Calculated properties

| compound | space group | case | theory | result |
|---|---|---|---|---|
| AuPdVTa | P4mm, tetragonal | - | r²SCAN | V-projected spin moment magnitude from a calculation with spin-orbit coupling 1.54 μ_B |
| Sn4AlMg3Ba2 | P-4m2, tetragonal | - | r²SCAN | Im ε_inter at ħω = 0.5 eV 19; Im ε_inter at ħω = 0.75 eV 10; Im ε_inter at ħω = 1 eV 12; Im ε_inter at ħω = 1.25 eV 12; Im ε_inter at ħω = 1.5 eV 12; Im ε_inter at ħω = 2 eV 18 |
| Rh3EuGe7 | R-3c, rhombohedral | Eu-151 Mossbauer data | r²SCAN | Eu isomer shift δ (vs. EuF3) -8.0 mm/s; signed quadrupole coupling constant (QCC) of Eu 3.63 mm/s; zz component of the Eu electric-field-gradient tensor in its principal axis system 2.89 ×10²¹ V/m²; η of the EFG at Eu 0.00 |
| UAt4 | C2/m | - | r²SCAN+rVV10 | atomic volume 46.6 Å3/atom |
| CSO3ClF3 | P2_1/c, monoclinic | - | r²SCAN+rVV10 | average volume of carbon atoms by Bader partitioning 1.8 Å³; average volume of sulfur atoms by Bader partitioning 5.3 Å³; average volume of chlorine atoms by Bader partitioning 28.3 Å³; average volume of oxygen atoms by Bader partitioning 16.5 Å³; average volume of fluorine atoms by Bader partitioning 14.6 Å³ |
| IrAgF5 | C2/c, monoclinic | - | r²SCAN | dNN(Ir–F) 1.91 angstrom; dNN(Ag–F) 2.31 angstrom |
| Au2CuMg | P4/mmm, tetragonal | - | r²SCAN | zz component of the Mg electric-field-gradient tensor in its principal axis system 0.02 ×10²¹ V/m²; zz component of the Cu electric-field-gradient tensor in its principal axis system 0.93 ×10²¹ V/m²; η of the EFG at Cu 0.00; absolute value of eQV_zz/h at the copper nucleus 4.97 MHz; position of the highest-frequency peak in the copper NQR spectrum 2.49 MHz |
| Sn4RhNi3La2 | P-4m2, tetragonal | - | r²SCAN | zz component of the La electric-field-gradient tensor in its principal axis system 2.64 ×10²¹ V/m²; η of the EFG at La 0.70; absolute value of eQV_zz/h at the lanthanum nucleus 13.2 MHz; position of the highest-frequency peak in the lanthanum NQR spectrum 2.67 MHz; zz component of the Rh electric-field-gradient tensor in its principal axis system -2.93 ×10²¹ V/m²; η of the EFG at Rh 0.00 |